First-principles data

## hexagonal Zr6IrSn2 (P-62m), gallium substituting for tin (Ga_Sn), substitution level 1/6
DFT-r2SCAN results
lattice constant a: 8.013 Å
lattice constant c: 3.525 Å
mean distance from the doped site to its 9 nearest neighbours: 2.969 Å
change in volume per atom: -1.068 %

## Mg2Hf2Pt3 (R-3m), (10-11) surface, 7.8 Å film
DFT-r2SCAN results
work function: 3.3 eV

## TiSn2 (Fddd)
DFT-PBEsol results
density of states within about 0.4 eV of the Fermi level: 0.754 states/eV per atom

## monoclinic W2CoRuCu3Ni (C2/m)
DFT-PBEsol results
remark: doubtful: the cell and its end members may not have kept one structure
energy of mixing from W2Ru2Cu3Ni and W2Co2Cu3Ni in the Fmmm structure: 9.092 meV/atom